unmodified silver (111), ordered monolayer of the carboxylic acid C19H38O2 (R-COOH → RCOO* + ½ H2, R = octadecyl), 4.63 molecules/nm², 1 per cell
functional: rev-vdW-DF2
remark: this kind of calculation missed its lab check
film thickness from the topmost atom of the uncoated substrate to the topmost atom of the monolayer, ignoring hydrogen: 21.1 Å

low-cristobalite SiO2(101) with single (non-geminal) silanols at an areal density of 4.9 nm⁻², ordered monolayer of the aminosilane C10H16F9NSi (O-H* + R-SiMe2(NMe2) → O-SiMe2R* + HNMe2, R = 1H,1H,2H,2H-perfluorohexyl), 2.45 molecules/nm², 2 per cell
functional: rev-vdW-DF2
remark: this kind of calculation missed its lab check
film thickness from the topmost atom of the uncoated substrate to the topmost atom of the monolayer, ignoring hydrogen: 8.1 Å

bare (001) surface of the monoclinic polymorph of HfO2, ordered monolayer of the carboxylic acid C7H6O2 (R-COOH → RCOO* + H*, R = phenyl, H* on a surface anion), 3.79 molecules/nm², 2 per cell
functional: rev-vdW-DF2
remark: this kind of calculation missed its lab check; includes a rearrangement of the surface
film thickness from the topmost atom of the uncoated substrate to the topmost atom of the monolayer, ignoring hydrogen: 4.9 Å

bare Cu(111), ordered monolayer of C6H6O (R-OH → RO* + ½ H2, R = phenyl), 5.21 molecules per nm², 2 per cell
functional: rev-vdW-DF2
remark: this kind of calculation missed its lab check
film thickness from the topmost atom of the uncoated substrate to the topmost atom of the monolayer, ignoring hydrogen: 5.6 Å

bare α-Al2O3(0001), ordered monolayer of the phosphonic acid C6H6F9O3P (R-PO(OH)2 → RPO3H* + H*, R = 1H,1H,2H,2H-perfluorohexyl, H* on a surface anion), 3.41 molecules per nm², 2 per cell
functional: rev-vdW-DF2
remark: this kind of calculation missed its lab check; protons moved, so the layer isn't quite the equation's product; includes a rearrangement of the surface
film thickness from the topmost atom of the uncoated substrate to the topmost atom of the monolayer, ignoring hydrogen: 10.5 Å

unmodified ruthenium (0001), ordered monolayer of the phosphonic acid C4H11O3P (R-PO(OH)2 → RPO3* + H2, R = butyl), 4.54 molecules/nm², 2 per cell
functional: rev-vdW-DF2
remark: this kind of calculation missed its lab check
film thickness from the topmost atom of the uncoated substrate to the topmost atom of the monolayer, ignoring hydrogen: 7.0 Å

unmodified tungsten (110), ordered monolayer of the carboxylic acid C12H24O3 (R-COOH → RCOO* + ½ H2, R = 11-hydroxyundecyl), 3.54 molecules/nm², 1 per cell
functional: rev-vdW-DF2
remark: this kind of calculation missed its lab check; a carboxylate has bent over, and binds through its carbon too
film thickness from the topmost atom of the uncoated substrate to the topmost atom of the monolayer, ignoring hydrogen: 10.9 Å

bare (-111) surface of the monoclinic polymorph of ZrO2, ordered monolayer of the thiol C12H10S (R-SH → RS* + H*, R = biphenyl-4-yl, H* on a surface anion), 4.51 molecules/nm², 2 per cell
functional: rev-vdW-DF2
remark: this kind of calculation missed its lab check; protons moved, so the layer isn't quite the equation's product
film thickness from the topmost atom of the uncoated substrate to the topmost atom of the monolayer, ignoring hydrogen: 9.3 Å

bare (001) surface of the monoclinic polymorph of WO3, ordered monolayer of the thiol C11H24OS (R-SH → RS* + H*, R = 11-hydroxyundecyl, H* on a surface anion), 3.69 molecules/nm², 2 per cell
functional: rev-vdW-DF2
remark: this kind of calculation missed its lab check; protons moved, so the layer isn't quite the equation's product
film thickness from the topmost atom of the uncoated substrate to the topmost atom of the monolayer, ignoring hydrogen: 10.4 Å

unmodified Cu2O (111) surface, ordered monolayer of the carboxylic acid C12H22O2 (R-COOH → RCOO* + H*, R = undec-10-enyl, H* on a surface anion), 3.23 molecules/nm², 1 per cell
functional: rev-vdW-DF2
remark: this kind of calculation missed its lab check; a non-stoichiometric surface may be more stable; protons moved, so the layer isn't quite the equation's product; includes a rearrangement of the surface
film thickness from the topmost atom of the uncoated substrate to the topmost atom of the monolayer, ignoring hydrogen: 10.9 Å

unmodified molybdenum (110), ordered monolayer of the phosphonic acid C12H27O3P (R-PO(OH)2 → RPO3* + H2, R = dodecyl), 4.09 molecules/nm², 2 per cell
functional: rev-vdW-DF2
remark: this kind of calculation missed its lab check
film thickness from the topmost atom of the uncoated substrate to the topmost atom of the monolayer, ignoring hydrogen: 14.1 Å

Si(111), with one H on each top Si atom, ordered monolayer of the alkyne C14H26 (Si-H* + R-C≡CH → Si-CH=CHR*, R = dodecyl), 3.91 molecules per nm², 2 per cell
functional: rev-vdW-DF2
remark: this kind of calculation missed its lab check
film thickness from the topmost atom of the uncoated substrate to the topmost atom of the monolayer, ignoring hydrogen: 13.3 Å